Calculated properties

alpha-alumina, (Mg$_{Al}$ + N$_{O}$) complex, energetically preferred configuration in each charge state by HSE06 hybrid DFT (remark: not checked against measurements) => relaxation volume (charge +1, Fermi level at the valence band top) 8.6 Å³, relaxation volume (charge +1, Fermi level at the conduction band bottom) 16.8 Å³
hafnium oxide (HfO$_{2}$) (Pca2$_{1}$), (N$_{O}$ + Y$_{Hf}$) complex, energetically preferred configuration in each charge state by r2SCAN meta-GGA (remark: not checked against measurements) => relaxation volume (charge +2, Fermi level at the valence band top) 12.1 Å³, relaxation volume (charge +2, Fermi level at the conduction band bottom) 15.7 Å³, slope of the formation energy with tensile biaxial strain in the (001) plane (charge +2, Fermi level at the valence band top) -260 meV/%, slope of the formation energy with tensile strain under uniaxial stress along [100] (charge +2, Fermi level at the valence band top) -48 meV/%